DFT results

At the PBE level, tetragonal Cu<sub>2</sub>Ni (space group I4/mmm) (+0.8% biaxial strain in the (001) plane) shows a lattice strain perpendicular to the (001) planes of -1.177 %.
According to PBEsol, tetragonal SiGe<sub>2</sub>N<sub>4</sub> (space group I-42d) (-1.5% biaxial strain in the (001) plane) has a lattice strain perpendicular to the (001) planes of 1.704 %.
According to PBE, cubic SnNiCuAg (space group F-43m) (+0.5% biaxial strain in the (001) plane) (remark: doubtful) has a lattice strain perpendicular to the (001) planes of -0.850 %.
At the PBEsol level, tetragonal ordered In<sub>0.5</sub>Al<sub>0.5</sub>N (space group I-42d) (+3.6% biaxial strain in the (001) plane) shows a lattice strain perpendicular to the (001) planes of -4.797 %.
According to PBE, tetragonal TiHfSi<sub>2</sub>O<sub>8</sub> (space group I-4m2) (+1.2% biaxial strain in the (001) plane) has a lattice strain perpendicular to the (001) planes of -0.763 %.
According to PBEsol, tetragonal RuO<sub>2</sub> (space group P4<sub>2</sub>/mnm) (+1.2% biaxial strain in the (001) plane) has a lattice strain perpendicular to the (001) planes of -0.918 %.
At the LDA level, tetragonal TiEuO<sub>3</sub> (space group I4/mcm) (+1.2% biaxial strain in the (001) plane) shows a lattice strain perpendicular to the (001) planes of -0.824 %.
At the PBEsol level, tetragonal BiFeZr<sub>2</sub>Te<sub>2</sub> (space group P-4m2) (+1.5% biaxial strain in the (001) plane) shows a lattice strain perpendicular to the (001) planes of -1.354 %.
At the PBEsol level, tetragonal FeMnCaP<sub>2</sub> (space group I-4m2) (+1% biaxial strain in the (001) plane) shows a lattice strain perpendicular to the (001) planes of -0.923 %.
According to PBE, high-temperature tetragonal NbPO<sub>5</sub> (-2% biaxial strain in the (001) plane) has a lattice strain perpendicular to the (001) planes of 3.114 %.
At the PBEsol level, CuAu-ordered Al<sub>0.5</sub>Ga<sub>0.5</sub>N (space group P-4m2) (-1% biaxial strain in the (001) plane) shows a lattice strain perpendicular to the (001) planes of 1.093 %.
At the PBEsol level, Ba2ZrPbO6 (space group P4/mmm) (+2.4% biaxial strain in the (001) plane) shows a lattice strain perpendicular to the (001) planes of -1.225 %.
According to r2SCAN, T2-Mo<sub>5</sub>B<sub>2</sub>Si (+2.4% biaxial strain in the (001) plane) has a lattice strain perpendicular to the (001) planes of -2.198 %.
According to PBEsol, tetragonal InPd<sub>5</sub>As (space group P4/mmm) (-1.5% biaxial strain in the (001) plane) has a lattice strain perpendicular to the (001) planes of 1.614 %.
At the PBE level, tetragonal Sn<sub>2</sub>CdCa (space group P4/mmm) (+2.4% biaxial strain in the (001) plane) shows a lattice strain perpendicular to the (001) planes of -1.816 %.
According to PBEsol, tetragonal Pt<sub>2</sub>Co<sub>3</sub>Fe<sub>5</sub> (space group P4/mmm) (-3% biaxial strain in the (001) plane) has a lattice strain perpendicular to the (001) planes of 4.139 %.